According to r2SCAN meta-GGA, LaCu$_2$Zn$_2$ (space group I4/mmm, tetragonal) (+2% isotropic strain within the (110) plane) has a unit-cell parameter a of 4.090 Å, a lattice parameter c of 10.89 Å, a mass density of 7.247 g cm⁻³, a nearest-neighbor distance averaged over all atoms of 2.626 Å, a distance from zinc to the closest atom in its first coordination shell of 2.517 Å and a largest Zn–ligand distance in the first coordination shell of 2.517 Å.